Formula & Space group & Case & Theory & Remark & Result \\
\hline
rupture of the Si–N linkage of Si(OH)2F-NHSiH3, a molecular model of silicon nitride, by HF together with HCl in aqueous medium & - & microsolvated by 3 additional H2O, c(preassociated etchant) = 1 mol/L, associative path & PBE0-D3(BJ)/SMD//B3LYP-D4 & this method missed its lab check & Gibbs energy of the reactant complex relative to the separated reactants (25 °C) 12.5 kJ/mol; Gibbs energy of the first transition state relative to the separated reactants (Si-F forms, 25 °C) 33.0 kJ/mol; Gibbs energy of the intermediate relative to the separated reactants (adduct, 25 °C) -20.4 kJ/mol; Gibbs energy of the second transition state relative to the separated reactants (Si-N breaks, 25 °C) -7.3 kJ/mol; Gibbs energy of the product complex relative to the separated reactants (25 °C) -66.0 kJ/mol \\
thermal ALD of Ru on Ru(0001) from Ru(hfac)2(CO)2, then O2, then CH3OH & - & doses: 10 Pa for 2 s then 100 Pa for 10 s then 100 Pa for 10 s, with 5 s purges, hfac: hexafluoroacetylacetonate & a mean-field microkinetic model on optB88-vdW//rev-vdW-DF2 (worse than guessing on published processes) & this model missed its lab check; the model has no sink for the precursor's carbon, so any that stays limits growth; no growth of Ru, with solid RuO2 favoured; that may be false, as this functional puts deposition too far uphill; a gap in growth may be false, as a full layer can jam in the model & net Ru growth per cycle (200 °C) 0.00 atoms/nm² \\
low quartz (SiO2) & - & tin–carbon complex (Sn_Si–C_Si), charge-state-specific ground-state geometry & DD-r2SCAN & not checked against measurements & lowest principal value of the elastic dipole (positive if it expands the crystal) (charge 0) -8.3 eV; middle principal value of the elastic dipole (positive if it expands the crystal) (charge 0) -3.7 eV; highest principal value of the elastic dipole (positive if it expands the crystal) (charge 0) 1.9 eV \\
solid C12H28GeN2S2Te (SMILES CN(C)CC(C)(C)[S][Ge]1([Te-])[S]C(C)(C)C[N+]1(C)C) & - & crystal of discrete molecules packed in P21/c, 4 f.u. in the primitive cell & r2SCAN+rVV10//rev-vdW-DF2 & the same calculation in rev-vdW-DF2 missed its lab check on differences between like compounds & static sublimation energy (no vibrations) 144.9 kJ/mol; sublimation enthalpy at 298 K (estimated as the static energy minus 2RT) 140.0 kJ/mol \\
a-Ga-Zn-O (cation ratio Ga:Zn = 1:5) & - & Zn atom (bonded to 4 O; 3.23 Å from the defect) at an O vacancy holding one H (charge -1; as H on metal; the missing O was bonded to 1 Ga and 3 Zn; nearest metals Zn at 1.6 Å, Zn at 2.2 Å, Zn at 2.2 Å, Ga at 2.3 Å and Zn at 3.3 Å) & HSE06 on r2SCAN geometries & such values missed their lab check; a learned potential made the glass; it may ionize in a larger cell; metals trap two of the electrons, and in HSE06 such forms are almost never as stable as charge +1 & quadrupole coupling C_Q of ⁶⁷Zn 17.5 MHz \\
gas-phase reaction Hf(N(CH3)2)3Cp + SiH(NH2)3 → HfH(N(CH3)2)3 + Si(NH2)3(cyclo[CHCHCHCHCH]) & - & second reactant: a molecular model of a hydride on nitride; surface modeled: silicon nitride & transition-state theory with Eckart tunneling on PW6B95-D3(BJ)//ωB97X-D3(BJ) & not checked against measurements; another of the model's groups binds in the highest saddle, which may lie too low & log10 of the rate constant in cm³ molecule⁻¹ s⁻¹ (100 °C, high-pressure limit) -34.4; log10 of the rate constant in cm³ molecule⁻¹ s⁻¹ (200 °C, high-pressure limit) -30.7; log10 of the rate constant in cm³ molecule⁻¹ s⁻¹ (300 °C, high-pressure limit) -28.3; log10 of the rate constant in cm³ molecule⁻¹ s⁻¹ (400 °C, high-pressure limit) -26.6 \\
4H-SiC & P63mc & As on Si's site next to Si on C's site, 4H polytype, charge 0, spin 1/2, on the hexagonal site of C and the quasi-cubic site of Si, about Cs symmetry, nucleus: Si with 4 C at 1.86 to 1.89 Å, 2.81 Å from the atom with the most spin, mean of 2 alike & HSE06 hybrid DFT & this charge is never the stable one & net spin on the atom (in its Voronoi cell) 0.025 electrons; net s spin on the atom (in its PAW sphere) 0.002 electrons; net d spin on the atom (in its PAW sphere) 0.004 electrons \\
Janus monolayer Si2SeTe of SnS type with Si–Se in the top sublayer and Si–Te in the bottom sublayer & - & in a form that is relaxed from a start with the two planes slid opposite ways, and the metals close together between the chalcogens, on the polar form's lattice & DFT (PBEsol) & not checked against measurements; the gap closes away from the polar form, so it's sensitive to the k-mesh; the gap closes, so it's sensitive to the k-mesh & energy relative to the polar form -635.74 meV per 4-atom cell \\
sapphire (Al2O3) & - & vacancy–hafnium complex (V_O–Hf_Al), charge 0, spin 1/2, about C1 symmetry, nucleus: Hf with 5 O at 2.02 to 2.34 Å, part of the defect and with the most spin & HSE06 hybrid DFT & hardly checked against measurements for such a metal; the orbital term is left out, and may be large; the isotropic part lacks core polarization & principal ¹⁷⁷Hf hyperfine value (smallest in size) 13.4 MHz; principal ¹⁷⁷Hf hyperfine value (middle in size) -29.5 MHz; principal ¹⁷⁷Hf hyperfine value (largest in size) 41.3 MHz \\
wurtzite AlN & P63mc & Zr on Al's site next to a vacancy of N, charge -1, spin 1/2, about Cs symmetry, nucleus: Al with 4 N at 1.87 to 1.90 Å, 5.3 Å from the atom with the most spin, mean of 2 alike & HSE06 hybrid DFT & the isotropic part lacks core polarization & isotropic ²⁷Al hyperfine coupling a 27.7 MHz; axial ²⁷Al hyperfine coupling b (A∥ = a + 2b) 1.85 MHz \\
hydroxylated h-La2O3(0001) with 10.0 OH nm⁻² & - & Cl atom (in Cl3Si; bonded to Si; one of 3 alike) of reacted SiCl4 (split into Cl3Si (on O) and Cl (on La)), surface coverage 0.83 nm⁻² & r2SCAN on r2SCAN+rVV10 geometries & one of several forms of this termination; the surface is metastable, as it has a lower form; other products may be lower; a little less sure, as it converged slowly & Bader charge of Cl (with the core hole, counting its charge) 0.02 e; adsorbate's gain of Bader electrons with the core hole (which overstates the charge transfer) 0.14 \\
a-In-Zn-O (cation ratio In:Zn = 1:3) & - & Zn atom (bonded to 4 O and 1 H; to 4 O without the defect; 1.71 Å from the defect) at an O vacancy with one H 2.1 Å away (charge -1; as H on metal; the missing O was bonded to 2 In and 2 Zn; the metals nearest to the vacant site are Zn at 1.7 Å, In at 2.0 Å, Zn at 2.3 Å, In at 2.6 Å and Zn at 2.6 Å) & HSE06 on r2SCAN geometries & such values missed their lab check; a learned potential made the glass; it may ionize in a larger cell; metals trap two of the electrons, and in HSE06 such forms are almost never as stable as charge +1 & quadrupole coupling C_Q of ⁶⁷Zn 26.3 MHz \\